ZrAgGa2 [P4/mmm, tetragonal], P = 1.5 GPa / DFT-r2SCAN / volumetric change -1.286 %
GaAl2BN4 [I-42m, tetragonal], P = 6 GPa / DFT-r2SCAN / volumetric change -2.358 %
BaWAs3 [C2/m, monoclinic], P = 4.5 GPa / DFT-r2SCAN / volumetric change -8.603 %
Li2YO6I [R-3, rhombohedral], P = 16 GPa / DFT-r2SCAN / volumetric change -10.50 %
roquesite (CuInS2), P = 4.5 GPa / DFT-r2SCAN / volumetric change -5.133 %
Mg4ZnSe5 [R3m], at 3 GPa / DFT-r2SCAN / volumetric change -5.052 %
ordered Sn0.5Ge0.5O2 [I-4m2, tetragonal], P = 15 GPa / DFT-r2SCAN / volumetric change -6.978 %
NaLi2BrI2 [I4/mmm], at 4 GPa / DFT-r2SCAN / volumetric change -13.01 %
CsBe4P3 [P4/mmm, tetragonal], P = 4 GPa / DFT-HSE06 / volumetric change -6.197 %
ordered MgSe0.5Te0.5 [P3m1, trigonal], P = 4.5 GPa / DFT-r2SCAN / volumetric change -8.459 %
1T-PdSe2, P = 20 GPa / DFT-PBEsol / volumetric change -14.81 %
2H-Si0.5Ge0.5, P = 1 GPa / DFT-HSE06 / volumetric change -1.137 %